First-principles data

| crystal | symmetry | method | result |
|---|---|---|---|
| Sc2LiGa2 | P4/mbm | DFT-PBEsol | bulk elastic modulus 66 GPa |
| HfPtSe<sub>2</sub>Te<sub>2</sub> | P3m1 | HSE06+D3(BJ) | theoretical lowest direct band-gap energy E<sub>dir</sub> 1.202 eV |